DFT results

When the gas-phase dissociation MgF(OH) → Mg(OH) + F is calculated with CCSD(T)//ωB97X-D3(BJ) (remark: not checked against measurements), the BDE(0 K) is 6.10 eV.
We ran PBE0-D3(BJ)//ωB97X-D3(BJ) on gaseous Zr(O)H⁻ (singlet, anion of: hydridooxozirconium) and found that its S–T gap E_triplet − E_singlet (without ZPVE) is 0.18 eV.
When (tert-butyl)phosphine adsorbed on amorphous HfO2 with 6.7 OH per nm² (1.19 nm² cell) is calculated with r²SCAN+rVV10 (remark: one patch of a glass that a learned potential made), the nearest-neighbour distance from the molecule's P to surface Hf is 2.91 Å and the net Bader charge of the adsorbed molecule is 0.07 e.
When a W atom (in Cl5W; bonded to 5 Cl, and to 3 Ir of the surface) of reacted WCl6 (split into Cl5W (on Ir) and Cl (on Ir)) on bare Ir(111) slab (adsorbed at an areal density of 0.98/nm²) is calculated with RPBE ΔSCF on r²SCAN+rVV10 geometries (remark: not checked against measurements; other products may be lower; less sure for a transition metal in a compound), the EB(W 4f7/2) + Φ(adsorbate-free surface) − EB(W 4f7/2 of W bonded to 6 Cl in gas-phase WCl6) is -4.90 eV.
When interstitial O in monoclinic ZrO2 (P21/c) (charge -1, spin 1/2, about C1 symmetry, nucleus: Zr with 7 O at 2.06 to 2.29 Å, 3.19 Å from the atom with the most spin) is calculated with PBEsol on HSE06 geometries (remark: this charge is never the stable one; the sign means little, as η is near 1), the CQ(⁹¹Zr) is -20.6 MHz.
When gaseous NiHI (name: hydridoiodonickel) is calculated with ωB97M-V//ωB97X-D3(BJ), the GS spin multiplicity is 3.
When Ti(OtBu)4 adsorbed on bare C54-TiSi2(001) (coverage 0.64 per nm², intact) is calculated with rev-vdW-DF2 (remark: not checked against measurements; partly dissociated, with a bond stretched by over 18%; the thin slab distorts; the surface is metastable, as it has a lower form), the electronic adsorption energy ΔE_ads, exothermic negative is -2.91 eV.
When the complex formed by P substituting for N and a F interstitial defect (P_N–F_i) in gallium nitride (GaN) (charge 0, spin 1/2, about Cs symmetry, nucleus: Ga with 3 N at 1.94 Å and 1 P at 2.25 Å, 2.25 Å from the atom with the most spin, mean of 2 alike) is calculated with PBEsol on HSE06 geometries (remark: this charge is never the stable one; the isotropic part lacks core polarization), the ⁶⁹Ga isotropic hyperfine coupling is -8.50 MHz and the Ga-69 dipolar hyperfine constant A_dip (A∥ = A_iso + 2A_dip) is 2.36 MHz.
When a Zn atom (bonded to 4 O at 1.90 to 2.11 Å) in a-InZnO (In:Zn = 1:3) (melt-quench model no. 3, without defects) is calculated with r²SCAN (remark: such values missed their lab check; a learned potential made the glass), the ⁶⁷Zn quadrupole coupling constant (C_Q) is 21.4 MHz and the quadrupolar asymmetry is 0.61.
When the Mn⁺ + O2CH⁻ ion-pair channel in electron collisions with gas-phase Mn(O2CH) is calculated with r²SCAN-D4//ωB97X-D3(BJ) (remark: not checked against measurements), the thermochemical onset at 0 K is 7.79 eV.
When hydrogen interstitial (H_i) in a-InGaZnO4 quenched at a rate of 3 K/ps (averaged over O sites with 1 In + 2 Ga neighbours) is calculated with r²SCAN (remark: a learned potential made the glass; not checked against measurements), the energy referenced to the average over O sites, charge +1 is 0.08 eV.
When a free-standing (100) film of 8 cation layers cut from monoclinic (P21/c) Hf0.5Zr0.5O2 (Hf and Zr in alternate planes, bare) is calculated with r²SCAN+rVV10 (remark: not checked against measurements), the mean cation q_Bader (cation layer 1 from the surface, two-face average) is 2.57 e, the mean cation q_Bader (cation layer 2 from the surface, two-face average) is 2.65 e, the mean cation q_Bader (cation layer 3 from the surface, two-face average) is 2.66 e and the mean cation q_Bader (cation layer 4 from the surface, two-face average) is 2.66 e.
When Sn-doped polar orthorhombic ZrO2 (Pca2₁) with Sn on 6.25% of cation sites (zero pressure, one Zr30Sn2O64 SQS) is calculated with r²SCAN+rVV10, the mass per unit volume is 6.120 g cm⁻³ and the effective polar phonon frequency ω_eff is 303 cm-1.
When titanium nitride (TiN) (Fm-3m, No. 225) (under uniaxial tension along [110], all other stress components relaxed) is calculated with r²SCAN (remark: past the first instability in r2SCAN), the bond distance r_Ti–N (bond with the largest elongation, ε_tensile = 30%) is 2.412 Å, the bond distance r_Ti–N (bond with the largest elongation, ε_tensile = 32.5%) is 2.443 Å, the bond distance r_Ti–N (bond with the largest elongation, ε_tensile = 35%) is 2.474 Å, the bond distance r_Ti–N (bond with the largest elongation, ε_tensile = 37.5%) is 2.506 Å, the bond distance r_Ti–N (bond with the largest elongation, ε_tensile = 40%) is 2.539 Å and the bond distance r_Ti–N (bond with the largest elongation, ε_tensile = 42.5%) is 2.572 Å.
We ran r²SCAN with semicore states on an O atom (bonded to 3 In at 2.09 to 2.15 Å) in a-InGaO (In:Ga = 3:1) (melt-quench model no. 1, without defects) (remark: such values missed their lab check; a learned potential made the glass) and found that its ¹⁷O NMR quadrupolar coupling parameter C_Q is 5.32 MHz.
We ran r²SCAN+rVV10 on a coherent epitaxial Pt layer on clean MgO(100) (2 monolayers) and found that its work function is 5.75 eV, its minimum interatomic distance between the first monolayer and substrate O is 2.31 Å, its net atomic charge from Bader analysis, per first-layer atom is -0.14 e, its absolute value of the Hirshfeld-projected spin moment per atom, top layer is 0.53 μ_B and its surface-layer d-band centre with respect to the Fermi level is -2.02 eV.
We ran ωB97M-V/SMD//B3LYP-D4 on OH⁻-induced Si–C bond scission in SiF3–CH3 (low-k OSG cluster model) in aqueous solution (1 further explicit water, etchant at 1 mol/L, associative path) (remark: this method missed its lab check; with so few waters the separated reactants lie too high, so the etchant seems too reactive) and found that its electronic energy of the entrance-channel complex relative to the separated-reactant asymptote is -10.3 kJ/mol, its electronic energy of TS1 (Si–O bond formation and H transfer) relative to the separated reactants is -9.5 kJ/mol, its E_elec rel. to isolated reactants (INT, adduct) is -128.2 kJ/mol, its electronic energy of the second transition state relative to the separated reactants (Si-O forms, Si-C breaks and H transfer) is 14.9 kJ/mol and its product complex (PC) electronic energy relative to infinitely separated reactants is -229.4 kJ/mol.
We ran ωB97M-V//ωB97X-D3(BJ) on gaseous Si(NCO)2 (name: bis(isocyanato)silicon) (remark: not checked against measurements) and found that its vertical ionization energy is 9.66 eV, its adiabatic ionisation energy is 9.14 eV, its vertical electron affinity is 0.81 eV, its EA_ad is 1.12 eV and its VDE (anion) is 1.35 eV.
When the reaction GeH4(g) → GeH3* + H* (dissociative adsorption; GeH3 goes to the Sn atom and H to the Ge atom) at neighbouring atoms of two dimers in one row (bare Ge and bare Sn) on clean Ge(001)-(2×1) (2.56 nm² surface cell) is calculated with transition-state theory on RPBE//r²SCAN+rVV10 (remark: r2SCAN+rVV10 missed its lab check on barriers), the log10(rate/s⁻¹) per free site from the gas at 1 Torr, 300 °C is -4.2, the log10(rate/s⁻¹) per free site from the gas at 1 Torr, 400 °C is -3.2 and the log10(rate/s⁻¹) per free site from the gas at 1 Torr, 500 °C is -2.4.
When anti-site disordering in diplatinum silicide (Pt2Si) (I4/mmm, No. 139) (long-range atomic order 0.75, ordered limit 1, random limit 0) is calculated with r²SCAN on PBEsol geometries (remark: even the perfect host changes shape in PBEsol, so it may not keep this structure; the lattice partly rebuilt itself on relaxing; a cell changed shape, which a film might not allow), the N(EF) is 0.34 states/(eV atom) and the per-atom energy increase over the pristine crystal is 0.208 eV/atom.
We ran ωB97M-V//ωB97X-D3(BJ) on the gas-phase dissociation SiH(OEt)3⁺ → SiH(OEt)2 + OEt⁺ (rearranged) (remark: not checked against measurements) and found that its 0 K dissociation energy is 2.02 eV.
We ran RPBE//rev-vdW-DF2 on the surface reaction AlFI2_ads → AlFI_ads + I_ads on IrAl(110), Al/Ir termination and found that its Ea from the adsorbed reactant is 0.06 eV and its transition-state energy relative to the gas-phase reactant is -1.95 eV.
When Zn on Y's site in YAG (Y3Al5O12) (Ia-3d) is calculated with DD-RSH-CAM (remark: a lower state may be missing; this method missed its lab check on levels), the zero-phonon energy for electron capture at a centre of charge 0 is 5.53 eV, the Franck–Condon shift for electron capture at charge 0 is 1.46 eV, the mean phonon energy Eph for capture of an electron by the 0 charge state is 68 meV, the classical activation energy for non-radiative electron capture by a centre of charge 0 is 2.83 eV, the vertical emission energy for radiative electron capture by the 0 state is 4.07 eV and the FWHM at 300 K of the luminescence from electron capture by a centre of charge 0 is 0.80 eV.
We ran HSE06 on r²SCAN+rVV10 geometries on a free-standing (110) film of 3 cation layers cut from zinc blende (F-43m) AlN (indexed on a 4.4 × 4.4 × 4.4 Å cell, bare) (remark: not checked against measurements; the k-mesh can miss a band edge) and found that its depth of the bulk conduction band minimum below the mean vacuum level of the two faces is 2.18 eV.
When gaseous MoBr2(CO) (name: dibromo(carbonyl)molybdenum) is calculated with r²SCAN-D4//ωB97X-D3(BJ) (remark: the singlet is spin-contaminated, so the true gap may differ much), the ΔE(quintet → singlet) excluding zero-point energy is 0.27 eV.
When an O atom (bonded to 1 Ga and 2 Zn; 3.19 Å from the defect) at interstitial H (charge +1; as a hydroxyl; nearest metals Zn at 2.4 Å, Zn at 2.4 Å, Zn at 2.5 Å, Ga at 2.6 Å and Ga at 2.7 Å) in a-GaZnO (Ga:Zn = 1:1) is calculated with HSE06 on r²SCAN geometries (remark: such values missed their lab check; a learned potential made the glass; includes a lasting rearrangement of the glass), the ¹⁷O NMR quadrupolar coupling parameter C_Q is 5.73 MHz.
We ran r²SCAN on a Cu interstitial defect (Cu_i) in silicon (Si) (μ_tot(q = +1) = 0 μB, μ_tot(q = 0) = 1 μB) (remark: depends on the cell's size; such energies were too low in their lab check) and found that its photon energy of vertical emission on electron capture at charge +1, if radiative is 0.11 eV, its vertical excitation energy from the defect level to the CBM, initial charge state 0 is 0.13 eV, its photon energy of vertical emission on hole capture at charge 0, if radiative is 0.65 eV and its vertical valence-band-to-defect transition energy, initial charge +1 is 0.66 eV.
We ran PBE0-D3(BJ)/SMD//B3LYP-D4 on the aqueous cleavage of the Si-Si bond of SiH-Si across the dimer of a nine-atom cage cut from Si(100) and capped with H (a cluster model of silicon) by OH⁻ (3 further explicit waters, etchant at 1 mol/L, associative path) (remark: this method missed its lab check; the change with temperature is unreliable) and found that its log10 of the Eyring rate constant per bond (s⁻¹) at 80 °C and 1 M etchant is 3.4.
We ran r²SCAN+rVV10//rev-vdW-DF2 on SiHF(ads) → SiH(ads) + F(ads) on Si-terminated Mo5Si3(110) (remark: not checked against measurements) and found that its ΔrE for separately adsorbed species is 0.26 eV.
When the gas-phase ion-pair dissociation e⁻ + HfOBr → HfO⁺ + Br⁻ + e⁻ is calculated with ωB97M-V//ωB97X-D3(BJ) (remark: not checked against measurements), the thermochemical onset at 0 K is 8.18 eV.
We ran GGA-PBEsol on a substitutional P dopant (PCu) in copper (Cu) (remark: this method missed its lab check) and found that its ΔEf at a hydrostatic volume change ΔV/V0 = -1.5% is 15 meV, its ΔEf at a hydrostatic volume change ΔV/V0 = +1.5% is -15 meV, its strain-induced change in formation energy, (111) biaxial strain of -2% is 0 meV, its strain-induced change in formation energy, (111) biaxial strain of +2% is -46 meV, its formation energy change ΔE_form (uniaxial stress ∥ [100], -1% strain) is -3 meV and its formation energy change ΔE_form (uniaxial stress ∥ [100], +1% strain) is -6 meV.
When Cr on Si's site in alpha-quartz SiO2 (P3221) (net spin 1 μB at charge +1 and 2 μB at charge 0) is calculated with r²SCAN, the configuration-coordinate difference ΔQ between the q = +1 and q = 0 equilibrium geometries is 1.40 amu^½ Å and the maximum atomic displacement between charge states +1 and 0 is 0.09 Å.